| crystal | space group | system | theory | strain along the (10-10) plane normal [%] |
|---|---|---|---|---|
| intermetallic Ni₄AgCuSn₂ | R-3m | under biaxial strain of +0.75% in the (10-10) plane | PBE | -0.914 |
| CuPt-ordered In2PAs | R3m | -1.5% biaxial strain in the (10-10) plane | r2SCAN | 1.141 |
| ordered In₁.₅Ga₀.₅O₃ | R32 | under biaxial strain of +1.5% in the (10-10) plane | PBEsol | -1.329 |
| ordered Ga₀.₅Al₀.₅P₀.₅Sb₀.₅ | R3m | under biaxial strain of -3% in the (10-10) plane | PBEsol | 2.058 |
| Zr5CN4 | R-3m | +0.8% biaxial strain in the (10-10) plane | PBEsol | -0.599 |
| iron palladium | R-3m | under biaxial strain of -3% in the (10-10) plane | PBE | 3.209 |
| YSc4N5 | R-3m | -0.8% biaxial strain in the (10-10) plane | PBEsol | 0.403 |
| ordered W₀.₅Mo₀.₅B₂ | R-3m | under biaxial strain of +0.75% in the (10-10) plane | PBEsol | -0.390 |
| La2Au4GaSb | R-3m | -1.2% biaxial strain in the (10-10) plane | PBEsol | 2.280 |
| YSc₂InN₄ (yttrium scandium indium nitride) | R-3m | under biaxial strain of +1% in the (10-10) plane | PBEsol | -0.563 |